Computed values

At the RPBE//rev-vdW-DF2 level, MoO2(acac)2 adsorbed on Mo(110) precovered with 4.6 NH per nm² (1.75 nm² cell, acac: acetylacetonate) (remark: the same calculation in rev-vdW-DF2 missed its lab check on clean surfaces; an adsorbed state may be short-lived) shows an adsorption energy difference from the bare surface (positive if weaker) of 0.81 eV.